Simulation summary

RPBE ΔSCF on r²SCAN+rVV10 geometries run on Ir(111), with a quarter layer of O in fcc hollows (2×2), surface O atom (bonded to Ir, and to B of the adsorbate; 0.8 Å above the adsorbate-free surface's top heavy atom) beside reacted B2H6 (split into B2H4 (on Ir and O) and 2 × H (on Ir)), coverage 0.98 per nm² (remark: its lab check passed, but had no case like this; other products may be lower) finished: Fermi-referenced O 1s XPS binding energy calibrated to a single measured peak = 529.42 eV
PBEsol ΔSCF on r²SCAN+rVV10 geometries run on clean cubic TaN(100) in a distorted geometry, O atom (bonded to H and O; donating an H bond to N) of intact adsorbed H2O2, adsorbate coverage of 0.65 per nm² (remark: its lab check passed, but had no case like this; the thin slab distorts; the surface is metastable, as it has a lower form; the slab is probably too thin, so it may be 0.4 eV off; at best metastable, as a reacted form is lower) finished: Fermi-referenced O 1s XPS binding energy calibrated to a single measured peak = 531.87 eV
r²SCAN ΔSCF on r²SCAN+rVV10 geometries run on amorphous SiO2 with 4.1 Si-CH3 per nm², surface O atom (bonded to 2 Si; 1.6 Å below the surface's top heavy atom; one of 14 alike) (remark: its lab check passed, but had no case like this; one small patch, and a learned potential made the glass) finished: O 1s core-electron binding energy (CEBE) relative to vacuum after calibration to a single measured line = 537.11 eV, O 1s binding energy shift relative to the substrate peak = -0.23 eV, initial-state component of the O 1s binding energy shift with respect to the substrate line = -0.17 eV, O 1s final-state shift vs. the substrate line = -0.06 eV
PBEsol ΔSCF on r²SCAN+rVV10 geometries run on clean CoSi2(111) surface with Si–Co–Si trilayer termination, O atom (bonded to C; one of 3 alike) of intact adsorbed Co(CO)3(NO), adsorbate coverage of 0.91 per nm² (remark: its lab check passed, but had no case like this; at best metastable, as a reacted form is lower) finished: Fermi-referenced O 1s XPS binding energy calibrated to a single measured peak = 532.88 eV
r²SCAN ΔSCF on r²SCAN+rVV10 geometries run on clean (100) surface of silicon with p(2×2) ordering of buckled dimers, O atom (bonded to C; one of 4 alike) of intact adsorbed Cr(CO)6, adsorbate coverage of 0.85 per nm² (remark: its lab check passed, but had no case like this; less sure, as electrons probably drifted into a level that the hole pulls down) finished: O 1s BE (vs. E_vac of the adsorbate-free surface, one-point calibration to experiment) = 538.61 eV
PBEsol ΔSCF on r²SCAN+rVV10 geometries run on bare W(110) surface, O atom (bonded to 3 W of the surface) of the adsorbed product of the step MoO2Cl2 → MoOCl2* + O*, adsorbate coverage of 0.88 per nm² (remark: its lab check passed, but had no case like this; the product may have lower forms) finished: Fermi-referenced O 1s XPS binding energy calibrated to a single measured peak = 530.75 eV
r²SCAN ΔSCF on r²SCAN+rVV10 geometries run on amorphous HfO2 with 6.7 OH per nm², surface O atom (bonded to 2 H and Hf; donating an H bond to F, donating an H bond to O; 1.2 Å below the adsorbate-free surface's top heavy atom) beside intact adsorbed BF3, coverage 0.84 per nm² (remark: its lab check passed, but had no case like this; one small patch, and a learned potential made the glass; a bond of the surface opens) finished: O 1s BE (vs. E_vac of the adsorbate-free surface, one-point calibration to experiment) = 537.88 eV, O 1s binding energy shift relative to the substrate peak = 3.53 eV, initial-state component of the O 1s binding energy shift with respect to the substrate line = 1.80 eV, O 1s final-state shift vs. the substrate line = 1.73 eV
r²SCAN ΔSCF on r²SCAN+rVV10 geometries run on GaAs(110) with coadsorbed OH and H, one on each first-layer Ga and As atom, respectively, surface O atom (bonded to H and Ga; level with the surface's top heavy atom; one of 6 alike) (remark: its lab check passed, but had no case like this; the surface is metastable, as it has a lower form) finished: O 1s core-electron binding energy (CEBE) relative to vacuum after calibration to a single measured line = 535.69 eV
PBEsol ΔSCF on r²SCAN+rVV10 geometries run on bare Rh(111), O atom (in H2O; bonded to 2 H, and to Rh of the surface) of reacted H2O2 (split into O (on Rh) and H2O (on Rh)), coverage 1.01 per nm² (remark: other products may be lower) finished: Fermi-referenced O 1s XPS binding energy calibrated to a single measured peak = 533.01 eV
PBEsol ΔSCF on r²SCAN+rVV10 geometries run on bare a-InGaZnO4, surface O atom (bonded to 2 Ga, and to In of the adsorbate; 0.3 Å below the adsorbate-free surface's top heavy atom) beside intact adsorbed (3-dimethylaminopropyl)dimethylindium, adsorbate coverage of 0.86 per nm² (remark: its lab check passed, but had no case like this; one small patch, and a learned potential made the glass; partly dissociated, with a bond stretched by over 18%; at best metastable, as a reacted form is lower) finished: O 1s BE (vs. E_vac of the adsorbate-free surface, one-point calibration to experiment) = 536.18 eV, O 1s binding energy shift relative to the substrate peak = 0.09 eV
HSE06 ΔSCF on r²SCAN+rVV10 geometries run on clean (100) surface of germanium with p(2×2) ordering of buckled dimers, O atom (bonded to C, and to Ge of the surface; accepting an H bond from O) of intact adsorbed acetylacetone (enol), adsorbate coverage of 0.78 per nm² finished: O 1s BE (vs. E_vac of the adsorbate-free surface, one-point calibration to experiment) = 535.90 eV
HSE06 ΔSCF on r²SCAN+rVV10 geometries run on bare AlN (10-10) substrate, O atom (in CH3O; bonded to C, and to Al of the surface) of reacted MeOH (split into CH3O (on Al) and H (on N)), adsorbate coverage of 1.08 per nm² (remark: its lab check passed, but had no case like this; other products may be lower) finished: O 1s BE (vs. E_vac of the adsorbate-free surface, one-point calibration to experiment) = 535.36 eV